Computed values

According to ωB97M-V/SMD//B3LYP-D4, the aqueous cleavage of the Si-Ge bond of SiH-Ge at a corner of a ten-atom cage cut from silicon and capped with H, as on a (111) face, with Si elsewhere (a cluster model of SiGe) by OH⁻ (explicit solvation by 3 extra waters, 1 molar etchant, direct channel, not via an adduct) (remark: this method missed its lab check; ωB97M-V's barriers for Ge and SiGe are far above those from measured etch rates) has a Gibbs energy barrier at 25 °C (largest rise from the reactants or any minimum reached first) of 52.7 kJ/mol, a log10 of the Eyring rate per bond in s⁻¹ (25 °C, 1 mol/L of etchant) of 3.6 and a log10 of the second-order Eyring rate constant per bond in L mol⁻¹ s⁻¹ (25 °C, dilute limit) of 3.6. According to ωB97M-V/SMD//B3LYP-D4, the SiF-NH + HF/H3O⁺ reaction (aq, Si–N cleavage, corner site of the Si4(NH)6 cage model of silicon nitride, other corners bearing H) (1 M pre-complexed etchant, +3 explicit H2O, associative route) (remark: this method missed its lab check; ωB97M-V's Si-N barriers are far below those from measured etch rates) has a Gibbs energy barrier at 25 °C (largest rise from the reactants or any minimum reached first) of 11.8 kJ/mol and a log10 of the Eyring rate per bond in s⁻¹ (25 °C, 1 mol/L of preassociated etchant) of 10.7. At the r2SCAN-D4/SMD//B3LYP-D4 level, the reaction in which peracetic acid oxidizes the Si–Ge bond of the SiGe model cluster SiH(GeH3)2–GeH3 in water (3 additional explicit water molecules, 1 M etchant, single-step oxidation, alternative to the lowest pathway found) (remark: this method missed its lab check; ωB97M-V's barriers for Ge and SiGe are far above those from measured etch rates) shows a Gibbs energy barrier at 25 °C (largest rise from the reactants or any minimum reached first) of 84.1 kJ/mol. At the ωB97M-V/C-PCM//B3LYP-D4 level, H3PO4-mediated B–O bond hydrolysis in B(OH)2–OB(OH)2 (B2O3 cluster model) in water (microsolvated by 3 extra waters, 1 mol/L etchant, associative route) (remark: this method missed its lab check) shows a Gibbs energy barrier at 25 °C (largest rise from the reactants or any minimum reached first) of 41.7 kJ/mol and a log10 of the Eyring rate per bond in s⁻¹ (25 °C, 1 mol/L of etchant) of 5.5. According to r2SCAN-D4/SMD//B3LYP-D4, the oxidative attack of H2O2 on the Ga–P bond of the GaCl2(H2O)–PH2 cluster model of GaP in water (1 M etchant, +3 explicit H2O, multi-step oxidation) (remark: this method missed its lab check; B3LYP-D4 and ωB97M-V disagree, so the saddle may be misplaced; the metal has fewer neighbors than in many solids, so may react far more easily than its film; the metal may hold too few waters; ωB97M-V's barriers on metals are below measured ones) has a Gibbs energy barrier at 25 °C (largest rise from the reactants or any minimum reached first) of 45.2 kJ/mol and a log10 of the Eyring rate per bond in s⁻¹ (25 °C, 1 mol/L of etchant) of 4.9. According to LC-ωPBE-D3(BJ)/SMD//B3LYP-D4, the aqueous cleavage of the Hf-O bond of Hf(OH)3-OZr(OH)3 (a cluster model of doped or mixed HfO2) by F⁻ (extra explicit waters: 3, etchant: 1 M, path: new group binds to the metal first) (remark: this method missed its lab check; the metal has fewer neighbors than in many solids, so may react far more easily than its film; the metal may hold too few waters; ωB97M-V's barriers on metals are below measured ones; forms with a further bridge, which can be much lower, were left out) has a Gibbs energy barrier at 25 °C (largest rise from the reactants or any minimum reached first) of 59.7 kJ/mol and a log10 of the Eyring rate per bond in s⁻¹ (25 °C, 1 mol/L of etchant) of 2.3. At the ωB97M-V/SMD//B3LYP-D4 level, the aqueous cleavage of the Si-N bond of Si(NH2)2F-NHSiH3 (a cluster model of silicon nitride) by OH⁻ with N(CH3)4⁺ (3 further explicit waters, etchant at 1 mol/L, its parts already together, associative path) (remark: this method missed its lab check; probably overstates the barrier, as another protonated group would leave first; ωB97M-V's Si-N barriers are far below those from measured etch rates) shows a Gibbs energy barrier at 25 °C (largest rise from the reactants or any minimum reached first, even off the path) of 51.5 kJ/mol and a log10 of the Eyring rate per bond in s⁻¹ (25 °C, 1 mol/L of preassociated etchant) of 3.8. At the ωB97M-V/C-PCM//B3LYP-D4 level, the aqueous cleavage of the Si-Br bond of SiH(SiH3)2-Br (a cluster model of silicon after a halogen's etch) by OH⁻ (3 further explicit waters, etchant at 1 mol/L, direct path with no adduct) (remark: this method missed its lab check; rough, as its top isn't a saddle) shows a Gibbs energy barrier at 25 °C (largest rise from the reactants or any minimum reached first) of 37.5 kJ/mol and a log10 of the Eyring rate per bond in s⁻¹ (25 °C, 1 mol/L of etchant) of 6.2. At the r2SCAN-D4/SMD//B3LYP-D4 level, dimer opening by OH⁻ in water at the Si-Si bond of SiH-Si (silicon cluster model: Si9 cage from Si(100), H-terminated) (extra explicit waters: 3, etchant: 1 M, mechanism: direct (no adduct), path: alternative to the lowest found) (remark: this method missed its lab check) shows a Gibbs energy barrier at 25 °C (largest rise from the reactants or any minimum reached first) of 56.9 kJ/mol. According to LC-ωPBE-D3(BJ)/SMD//B3LYP-D4, Si–Si bond scission by OH⁻ in water for the silicon model cluster Si(SiH3)2(OH)–SiH3 (microsolvated by 3 extra waters, 1 mol/L etchant, associative route) (remark: this method missed its lab check) has a Gibbs energy barrier at 25 °C (largest rise from the reactants or any minimum reached first) of 59.7 kJ/mol and a log10 of the Eyring rate per bond in s⁻¹ (25 °C, 1 mol/L of etchant) of 2.3. At the PBE0-D3(BJ)/SMD//B3LYP-D4 level, the aqueous cleavage of the Si-O bond of Si(OSi(OH)3)(OH)2-OSi(OH)3 (a cluster model of SiO2) by OH⁻ (3 further explicit waters, etchant at 1 mol/L, associative path) (remark: this method missed its lab check) shows a Gibbs energy barrier at 25 °C (largest rise from the reactants or any minimum reached first) of 62.3 kJ/mol and a log10 of the Eyring rate per bond in s⁻¹ (25 °C, 1 mol/L of etchant) of 1.9. According to ωB97M-V/C-PCM//B3LYP-D4, the aqueous cleavage of the Si-H bond of SiH-H on an edge of a ten-atom cage cut from silicon and capped with H, as on a (100) face (a cluster model of silicon) by HF (3 further explicit waters, etchant at 1 mol/L, associative path) (remark: this method missed its lab check) has a Gibbs energy barrier at 25 °C (largest rise from the reactants or any minimum reached first) of 97.6 kJ/mol and a log10 of the Eyring rate per bond in s⁻¹ (25 °C, 1 mol/L of etchant) of -4.3. According to PBE0-D3(BJ)/SMD//B3LYP-D4, HF-induced splitting of SiH2(OH)-SnH3 (SiGeSn model cluster) at its Si–Sn bond under aqueous conditions (microsolvated by 3 extra waters, 1 mol/L etchant, associative route) (remark: this method missed its lab check) has a Gibbs energy barrier at 25 °C (largest rise from the reactants or any minimum reached first) of 56.5 kJ/mol and a log10 of the Eyring rate per bond in s⁻¹ (25 °C, 1 mol/L of etchant) of 2.9. At the LC-ωPBE-D3(BJ)/SMD//B3LYP-D4 level, Si–Si scission by aqueous N(CH3)4⁺/OH⁻ in Si(SiH3)(OH)2-SiH3 (Si cluster model) (1 M pre-complexed etchant, +3 explicit H2O, associative route) (remark: this method missed its lab check) shows a Gibbs energy barrier at 25 °C (largest rise from the reactants or any minimum reached first) of 56.8 kJ/mol and a log10 of the Eyring rate per bond in s⁻¹ (25 °C, 1 mol/L of preassociated etchant) of 2.8. At the PBE0-D3(BJ)/SMD//B3LYP-D4 level, the wet-etch step in which aqueous HF2⁻ breaks the Si-Ge bond of the SiGe cluster model Si(GeH3)2(OH)-GeH3 (microsolvated by 3 extra waters, 1 mol/L etchant, associative route) (remark: this method missed its lab check; ωB97M-V's barriers for Ge and SiGe are far above those from measured etch rates) shows a Gibbs energy barrier at 25 °C (largest rise from the reactants or any minimum reached first) of 67.3 kJ/mol and a log10 of the Eyring rate per bond in s⁻¹ (25 °C, 1 mol/L of etchant) of 1.0. At the ωB97M-V/SMD//B3LYP-D4 level, the reaction in water of the OH⁻ anion with the silicon nitride model compound Si(OH)3-NHSiF3 to break the Si–N bond (microsolvated by 3 extra waters, 1 mol/L etchant, associative route) (remark: this method missed its lab check; a lower path may exist; ωB97M-V's Si-N barriers are far below those from measured etch rates) shows a Gibbs energy barrier at 25 °C (largest rise from the reactants or any minimum reached first) of 78.3 kJ/mol, a log10 of the Eyring rate per bond in s⁻¹ (25 °C, 1 mol/L of etchant) of -0.9 and a log10 of the second-order Eyring rate constant per bond in L mol⁻¹ s⁻¹ (25 °C, dilute limit) of 3.0.